LaTaN2Te (space group P4mm) was studied in PET-OMat-S (machine-learned potential), where its c44 equals 24.49 GPa, its polycrystalline Poisson's ratio ν (Hill average) equals 0.319, its speed of sound (longitudinal, polycrystalline) equals 4.661 km/s, its transverse sound velocity v_t of the polycrystalline aggregate equals 2.404 km/s and its Debye temperature from elastic wave velocities equals 290.8 K.
Within PET-OMat-S+D3(BJ) (machine-learned potential), HgCd6SeTe6 (space group #160) is found to have a c44 of 9.24 GPa, a polycrystalline Poisson's ratio ν (Hill average) of 0.372, a speed of sound (longitudinal, polycrystalline) of 2.999 km/s, a transverse sound velocity v_t of the polycrystalline aggregate of 1.355 km/s and a Debye temperature from elastic wave velocities of 140.5 K.